Simulation summary

compound	theory	remark	forward barrier E_a,fwd, referenced to the adsorbed reactant [eV]
dissociation of adsorbed SiHBr3 into adsorbed SiHBr2 and Br on Mo(110)	RPBE//rev-vdW-DF2	it probably has a faster way to split; the reactant is unbound in this method, so this means little	0.02
dissociation of adsorbed CH3C(O)2CHC(CH)O into adsorbed CH3C(O)2CHC(C)O and H on Ru(10-11)	rev-vdW-DF2	this method missed its lab check	0.46